Computed values

Crystal; Space group; Method; Remark; Formation energy referenced to the Fm3̄m phases of Cs₂UBr₆ and Cs₂UI₆ [meV per atom]
Cs2UI5Br; I4mm; HSE; doubtful: it includes the strain energy of another functional's geometry; -113.7